| Crystal | System | Theory | Remark | ¹⁷O quadrupolar coupling constant C_Q [MHz] |
|---|---|---|---|---|
| amorphous Ga-Zn oxide (Ga:Zn = 1:1) | O atom (bonded to 1 Ga and 2 Zn; 4.00 Å from the defect) at interstitial H (charge -1; as a hydroxyl; nearest metals Zn at 2.4 Å, Zn at 2.4 Å, Zn at 2.5 Å, Zn at 2.6 Å and Ga at 2.7 Å) | LAK on r²SCAN geometries | such values missed their lab check; a learned potential made the glass; metals trap two of the electrons; includes a lasting rearrangement of the glass | 4.44 |
| a-InZnO (In:Zn = 5:1) | O atom (bonded to 4 In at 2.07 to 2.24 Å), non-defective cell, melt-quench realization 7 | LAK on r²SCAN geometries | such values missed their lab check; a learned potential made the glass; the sign means little, as η is near 1 | 2.10 |
| amorphous In-Ga-Zn oxide (In:Ga:Zn = 5:1:3) | O atom (bonded to 3 In and 1 Zn; to 4 In without the defect; 3.66 Å from the defect) at interstitial H (charge +1; as a hydroxyl; nearest metals Zn at 2.6 Å, In at 2.6 Å, In at 2.7 Å, In at 2.7 Å and In at 2.8 Å) | LAK on r²SCAN geometries | such values missed their lab check; a learned potential made the glass; the sign means little, as η is near 1 | 2.38 |
| amorphous oxide with a metal composition of In:Ga:Zn = 1:3:2 | O atom (bonded to 1 In and 2 Ga; 3.40 Å from the defect) at an O vacancy (charge 0; the missing O was bonded to 1 In, 2 Ga and 1 Zn; nearest metals In at 1.6 Å, Ga at 2.0 Å, Zn at 2.1 Å, Ga at 2.2 Å and Zn at 3.6 Å) | HSE06 on r²SCAN geometries | such values missed their lab check; a learned potential made the glass | 5.02 |